compound  symmetry  case  theory  remark  result
free-standing ZrO2 slab (parent phase: tetragonal P42/nmc, orientation: (100), cation layers: 8)  -  indexed on a 3.6 × 3.6 × 5.2 Å cell, with 3 × (O added as a peroxide) on each face per 37 Å² cell  r2SCAN+rVV10  not checked against measurements; it may have no barrier to the lower form; only metastable  cation interlayer distance d_7,8, counted from the higher-vacuum-level face 1.738 angstrom
a-In-Ga-O (cation ratio In:Ga = 1:2)  -  In atom (bonded to 5 O at 2.11 to 2.18 Å), defect-free, quenched sample 8  LAK on r2SCAN geometries  such values missed their lab check, which had only other elements; a learned potential made the glass  indium-115 quadrupolar coupling C_Q 256 MHz
clean W(110) surface  -  C atom (bonded to 2 H, C and Al, and to W of the surface; C-C 1.52 Å, C-Al 2.16 Å, C-surface W 2.44 Å) of intact adsorbed AlEt3, coverage 0.88 per nm²  r2SCAN+rVV10  at best metastable, as a reacted form is lower  smallest bonded C–H distance 1.10 angstrom; largest bonded C–H distance 1.12 angstrom; vertical distance above the highest heavy atom of the adsorbate-free surface 2.5 angstrom
2-atom Pd cluster on the bare GaAs(110) surface  -  lowest form found, unreacted with the surface  DFT-PBEsol  the same calculation in r2SCAN+rVV10 missed its lab check; an atom lies within the surface  energy released per atom when isolated adatoms aggregate into the cluster (positive if exothermic) -0.08 eV; dissociation energy for loss of one atom as an isolated adatom -0.16 eV; energy per atom relative to the bulk metal 0.36 eV; cluster binding energy per atom with respect to atoms in vacuum (> 0 if bound) 4.08 eV
orthorhombic RhSi (rhodium silicide)  Pnma  Y_{Si} center, rich limits set by the pure elements or spontaneous vacancies, ignoring other compounds  optB86b-vdW on r2SCAN geometries  not checked against measurements  heat of solution of bulk yttrium at the Rh-rich limit 0.15 eV; heat of solution of bulk yttrium at the Si-rich limit 1.72 eV
amorphous Ga2O3  -  Ga atom (bonded to 4 O; 3.27 Å from the defect) at an O vacancy holding one H (charge -1; as H on metal; the missing O was bonded to 3 Ga; nearest metals Ga at 1.6 Å, Ga at 1.9 Å, Ga at 2.1 Å, Ga at 3.2 Å and Ga at 3.4 Å)  DFT (r2SCAN)  such values missed their lab check; a learned potential made the glass; metals trap two of the electrons  ⁷¹Ga quadrupole coupling constant (C_Q) 9.4 MHz; EFG asymmetry parameter η 0.31
the aqueous cleavage of the Ge-O bond of Ge(GeH3)(OH)2-OGeH3 (a cluster model of germanium's native oxide) by H3PO4  -  3 further explicit waters, etchant at 1 mol/L, associative path  ωB97M-V/C-PCM//B3LYP-D4  this method missed its lab check; no saddle was found, so a constrained structure stands in for it  Gibbs energy at 25 °C of the second transition state, where the germanium–oxygen bond breaks, referenced to infinitely separated reactants 23.7 kJ/mol
bare Mo(110)  -  band of the bend of CH bonded to two C and Mo (mixed with the C-C stretch of CH bonded to two C and Mo; the higher in wavenumber of 2 such; one mode per cell) at the reacting site after the step RuCp2 → Ru(C5H5)* + C5H5*, 1.1 nm² cell  rev-vdW-DF2  such values missed their lab check in r2SCAN+rVV10; the product may have lower forms  band position (harmonic approximation) 1316 cm^-1
a-In-Ga-O (cation ratio In:Ga = 1:5)  -  O atom (neighbours Ga at 1.88 Å (which has 4 O), Ga at 1.89 Å (4 O), Ga at 1.98 Å (4 O); 2.21 Å from the defect) at an O vacancy (charge +2; the missing O was bonded to 1 In and 2 Ga; nearest metals Ga at 2.1 Å, Ga at 2.4 Å, In at 2.5 Å, Ga at 3.6 Å and Ga at 3.6 Å)  HSE06 ΔSCF on r2SCAN geometries  not checked against measurements; a learned potential made the glass; includes a lasting rearrangement of the glass; without the cell's charged background, about 0.2 eV higher per unit of positive charge  O 1s binding energy relative to the average for oxygen in the defect-free film 1.09 eV
vacancy-compensated Na-doped ZrO2 (monoclinic, P21/c) with 6.25% Na on cation sites and 4.69% vacancies on O sites  -  stress-free, one quasi-random Zr30Na2O61 cell  r2SCAN+rVV10  not checked against measurements  one third of the trace of the optical dielectric tensor 4.67
zircon-type HfSiO4  -  La_{Hf}–Si_{Hf} center, charge -2, spin 1/2, about C1 symmetry, nucleus: Hf with 8 O at 2.00 to 2.36 Å, 3.94 Å from the atom with the most spin  PBEsol on HSE06 geometries  -  integrated spin magnetization in the atom's Voronoi volume 0.003 electrons
amorphous In-Ga-Zn oxide (In:Ga:Zn = 1:3:6)  -  Zn atom (neighbours O at 1.92, 1.96, 2.05 and 2.13 Å; nearest metal Zn at 2.59 Å; 3.98 Å from the defect) at interstitial H (charge +1; as a hydroxyl; nearest metals Zn at 2.3 Å, Zn at 2.4 Å, Ga at 2.5 Å, Zn at 2.6 Å and Ga at 2.7 Å)  LAK on r2SCAN geometries  such values missed their lab check; a learned potential made the glass; the sign means little, as η is near 1  ⁶⁷Zn C_Q 22.0 MHz; EFG asymmetry parameter η 0.94
hydroxylated (101) face of α-cristobalite (SiO2) bearing 4.9 Q³ silanols per nm²  -  etch step (*O)2Si(OH)2 + H2O(g) → (*O)Si(OH)3 + *OH (H2O breaking the Si-O back bond, with a neighbouring group of the surface as the proton's relay; once the site has reacted with 1 H2O), 1.63 nm² cell  rev-vdW-DF2//r2SCAN+rVV10  r2SCAN+rVV10 missed its lab check on barriers; a higher saddle may lie on the way  activation energy Ea with respect to the adsorbed reactant state 1.85 eV; relative TS energy (separated reactants = 0) 1.19 eV; backward activation energy Ea,b 1.29 eV
a-In-Ga-O (cation ratio In:Ga = 1:1)  -  O atom (bonded to 3 In and 1 Ga; 3.54 Å from the defect) at an O vacancy (charge +2; the missing O was bonded to 1 In and 2 Ga; nearest metals Ga at 1.8 Å, Ga at 2.3 Å, In at 2.5 Å, In at 3.1 Å and In at 3.4 Å)  DFT (r2SCAN)  such values missed their lab check; a learned potential made the glass  ¹⁷O NMR quadrupolar coupling parameter C_Q 2.80 MHz; EFG asymmetry parameter η 0.82
HfZrO4 (hafnium zirconium oxide)  P21  Re_{Zr} center, an ordered alloy  hybrid DFT (HSE06)  -  shortest Re–O bond length, q = 0 1.99 angstrom; displacement of Re from the lattice site in charge state 0 0.29 angstrom; shortest Re–O bond length, q = -1 2.02 angstrom; displacement of Re from the lattice site in charge state -1 0.43 angstrom; shortest Re–O bond length, q = -2 2.07 angstrom; displacement of Re from the lattice site in charge state -2 0.55 angstrom
amorphous In-Ga-Zn oxide (In:Ga:Zn = 3:1:2)  -  In atom (neighbours O at 2.10, 2.14, 2.17, 2.25 and 2.33 Å; H at 1.90 Å; nearest metal In at 3.05 Å; 1.9 Å from the defect) at interstitial H (charge -1; as H on metal; nearest metals In at 1.9 Å, In at 2.0 Å, Zn at 2.3 Å, Zn at 2.8 Å and In at 3.2 Å)  LAK on r2SCAN geometries  such values missed their lab check, which had only other elements; a learned potential made the glass; usually not the lowest form at this charge  indium-115 quadrupolar coupling C_Q -180 MHz; EFG asymmetry parameter η 0.86